Computed values

pyrochlore bismuth platinate
functional: r2SCAN meta-GGA
density ρ: 10.79 g/cm³
energy relative to competing phases: 11 meV per atom
cohesive energy per atom: 4.23 eV/atom